At the rev-vdW-DF2 level, the reaction O2* → 2 O* on Ir(211) precovered with 1.6 hfac per nm² (1.82 nm² cell, hfac: hexafluoroacetylacetonate) (remark: this method missed its lab check on clean surfaces' barriers; the clean surface's value is doubtful; the clean surface's cell may differ in width) shows a transition-state destabilisation relative to the clean surface, both energies referenced to the gas (positive = less stable) of -0.24 eV.
At the rev-vdW-DF2 level, the reaction Ru(hfac)2(CO)2* → Ru(hfac)(CO)2* + hfac* on Ru(0001) precovered with 5.0 H per nm² (1.59 nm² cell, hfac: hexafluoroacetylacetonate) (remark: this method missed its lab check on clean surfaces' barriers; the search may have missed a lower arrangement of the layer; the clean surface was searched harder than the layer; DFT didn't follow the whole path; the clean surface's value is doubtful; it binds differently on the clean surface) shows a transition-state destabilisation relative to the clean surface, both energies referenced to the gas (positive = less stable) of -0.24 eV.
According to r2SCAN+rVV10//rev-vdW-DF2, the dissociation of adsorbed Al(CH$_3$)$_3$ into adsorbed Al(CH$_3$)$_2$ and CH$_3$ on the Al/Sc-terminated Al$_3$Sc(111) surface bearing 7.7 Br atoms per nm² (slab cell with a surface area of 1.16 nm²) (remark: the same calculation in rev-vdW-DF2 missed its lab check on clean surfaces' barriers; it binds differently on the clean surface) has a transition-state destabilisation relative to the clean surface, both energies referenced to the gas (positive = less stable) of 2.08 eV.
According to rev-vdW-DF2, Rh(acac)(CO)$_2$* → Rh(CH$_3$C(O)CHC(CH$_2$)O)(CO)$_2$* + H* on Rh(111) with 11.4 preadsorbed Al atoms per nm² (1.57 nm² cell, acac: acetylacetonate) (remark: this method missed its lab check on clean surfaces' barriers; the layer has a lower arrangement that the search missed; the surface itself rearranges; the search may have missed a lower arrangement of the layer; it binds differently on the clean surface; further bonds break past the saddle) has a transition-state destabilisation relative to the clean surface, both energies referenced to the gas (positive = less stable) of 0.06 eV.
At the optB88-vdW//rev-vdW-DF2 level, the reaction Mo(C6H6)2* + O* → Mo(cyclo[CCHCHCHCHCH])(C6H6)* + OH* on Mo(110) precovered with 9.1 O per nm² (slab cell with a surface area of 1.75 nm²) (remark: the same calculation in rev-vdW-DF2 missed its lab check on clean surfaces' barriers; the barrier may be far too high, as the path may not begin at the reactant's lowest pose; the clean surface's cell may differ in width) shows a transition-state destabilisation relative to the clean surface, both energies referenced to the gas (positive = less stable) of 0.81 eV.
According to r2SCAN+rVV10//rev-vdW-DF2, Cl loss from AlCl3* to give AlCl2* and Cl* on the Al-terminated (100) facet of RuAl already carrying 14.9 Al adatoms per nm² (cell cross-section 1.07 nm^2) (remark: the same calculation in rev-vdW-DF2 missed its lab check on clean surfaces' barriers; the layer is metastable; the clean surface's value is doubtful) has a transition-state destabilisation relative to the clean surface, both energies referenced to the gas (positive = less stable) of 0.69 eV.
At the RPBE//rev-vdW-DF2 level, the reaction AlH3(N(CH3)3)* → AlH2(N(CH3)3)* + H* on Al/Rh-terminated RhAl(110) precovered with 11.9 F per nm² (slab cell with a surface area of 1.01 nm²) (remark: the layer has a lower arrangement that the search missed; the saddle has no imaginary mode on a rigid slab; the surface itself rearranges; counts from the reactant's rearranged layer; may include a further rebuilding of the surface; the saddle is mainly another motion than the bond's breaking; the clean surface's value is doubtful) shows a transition-state destabilisation relative to the clean surface, both energies referenced to the gas (positive = less stable) of -0.64 eV.
At the rev-vdW-DF2 level, Si$_3$H$_8$* → SiH$_3$SiHSiH$_3$* + H* on Si-terminated RhSi(011) (MnP type, b < a < c) with 8.8 Cl nm⁻² preadsorbed (slab cell with a surface area of 1.58 nm²) (remark: this method missed its lab check on clean surfaces' barriers; the barrier may be far too high, as the path may not begin at the reactant's lowest pose; the layer rearranges into a higher form than its reference, and a lower one may exist; the barrier may be too low, as DFT didn't follow the whole path; the clean surface was searched harder than the layer) shows a transition-state destabilisation relative to the clean surface, both energies referenced to the gas (positive = less stable) of 0.14 eV.
At the RPBE//rev-vdW-DF2 level, the reaction Si2H6* → 2 SiH3* on Si-terminated tetragonal MoSi2(112) precovered with 3.6 (Cp) per nm² (slab cell with a surface area of 1.65 nm²) (remark: the barrier may be too high, as the path starts above the reactants' lowest state; the layer rearranges into a higher form than its reference, and a lower one may exist; the search may have missed a lower arrangement of the layer; the clean surface's cell may differ in width) shows a transition-state destabilisation relative to the clean surface, both energies referenced to the gas (positive = less stable) of 1.83 eV.
According to RPBE//rev-vdW-DF2, Si$_3$H$_8$* dissociation into SiH$_3$SiHSiH$_3$* and H* on Si-terminated Mo$_3$Si(110) with 7.4 preadsorbed Br atoms per nm² (slab cell with a surface area of 1.35 nm²) (remark: the saddle has no imaginary mode on a rigid slab; it binds differently on the clean surface) has a transition-state destabilisation relative to the clean surface, both energies referenced to the gas (positive = less stable) of 2.93 eV.
According to optB88-vdW//rev-vdW-DF2, the reaction Si2Cl6* → SiCl2SiCl3* + Cl* on Si-terminated CoSi2(111) precovered with 5.4 Co per nm² (1.12 nm² cell) (remark: the same calculation in rev-vdW-DF2 missed its lab check on clean surfaces' barriers; the saddle is mainly another motion than the bond's breaking; it binds differently on the clean surface) has a transition-state destabilisation relative to the clean surface, both energies referenced to the gas (positive = less stable) of -1.41 eV.
At the RPBE//rev-vdW-DF2 level, the reaction OH* → H* + O* on Ru/Si-terminated CsCl-type RuSi(110) precovered with 10.3 O per nm² (0.97 nm² cell) (remark: the layer has a lower arrangement that the search missed; the surface itself rearranges; counts from the reactant's rearranged layer; may include a further rebuilding of the surface; the barrier may be too low, as DFT didn't follow the whole path) shows a transition-state destabilisation relative to the clean surface, both energies referenced to the gas (positive = less stable) of -0.40 eV.
According to r2SCAN+rVV10//rev-vdW-DF2, the reaction Co(tmeda)Cl2* → Co(CH3N(CH2)CH2CH2N(CH3)CH3)Cl2* + H* on Co/Si-terminated CoSi(100) precovered with 5.1 CH3 per nm² (1.56 nm² cell, tmeda: tetramethylethylenediamine) (remark: the same calculation in rev-vdW-DF2 missed its lab check on clean surfaces' barriers; the energy of spin polarization is rev-vdW-DF2's; the barrier may be too low, as DFT didn't follow the whole path; the clean surface was searched harder than the layer; the slab's lower magnetic state isn't used; may be off by tenths of an eV, from the treatment of spin; it binds differently on the clean surface) has a transition-state destabilisation relative to the clean surface, both energies referenced to the gas (positive = less stable) of 2.66 eV.
At the rev-vdW-DF2 level, the reaction Si2Cl6* → 2 SiCl3* on Ni/Si-terminated NiSi(111) precovered with 1.9 dmap per nm² (1.54 nm² cell, dmap: 1-dimethylamino-2-propoxide) (remark: this method missed its lab check on clean surfaces' barriers; the layer has a lower arrangement that the search missed; only an estimate, as no saddle converged; the clean surface's cell may differ in width; the clean surface's value is doubtful) shows a transition-state destabilisation relative to the clean surface, both energies referenced to the gas (positive = less stable) of 0.61 eV.
According to optB88-vdW//rev-vdW-DF2, the reaction Si2Cl6* → SiCl2SiCl3* + Cl* on Ni-terminated δ-Ni2Si(100) (axes b < a < c) precovered with 1.9 PF3 per nm² (1.05 nm² cell) (remark: the same calculation in rev-vdW-DF2 missed its lab check on clean surfaces' barriers; the clean surface's value is doubtful) has a transition-state destabilisation relative to the clean surface, both energies referenced to the gas (positive = less stable) of -0.03 eV.
At the rev-vdW-DF2 level, the reaction NiCp(NO)* → Ni(NO)* + (Cp)* on Si-terminated NiSi2(111) precovered with 15.6 Ni per nm² (1.15 nm² cell) (remark: this method missed its lab check on clean surfaces' barriers; the surface itself rearranges; the clean surface was searched harder than the layer; it binds differently on the clean surface) shows a transition-state destabilisation relative to the clean surface, both energies referenced to the gas (positive = less stable) of -0.73 eV.
At the optB88-vdW//rev-vdW-DF2 level, chlorine transfer to the surface (TiCl$_4$* → TiCl$_3$* + Cl*) on Si-terminated C54-TiSi$_2$(111) with an initial H adatom density of 17.6 nm⁻² (slab cell with a surface area of 1.36 nm²) (remark: the same calculation in rev-vdW-DF2 missed its lab check on clean surfaces' barriers; the layer has a lower arrangement that the search missed; the barrier may be too high, as the path starts above the reactants' lowest state; the surface itself rearranges; the search may have missed a lower arrangement of the layer; may include a further rebuilding of the surface; it binds differently on the clean surface) shows a transition-state destabilisation relative to the clean surface, both energies referenced to the gas (positive = less stable) of 0.84 eV.
According to RPBE//rev-vdW-DF2, the surface reaction TaI$_5$* + H* ⟶ TaI$_4$* + HI* over Si-terminated TaSi$_2$(10-12) with 13.8 nm⁻² of preadsorbed H (slab cell with a surface area of 1.53 nm²) (remark: the surface itself rearranges; the layer rearranges into a higher form than its reference, and a lower one may exist; the clean surface was searched harder than the layer; only an estimate, as no saddle converged; it binds differently on the clean surface; the clean surface's value is doubtful) has a transition-state destabilisation relative to the clean surface, both energies referenced to the gas (positive = less stable) of 1.15 eV.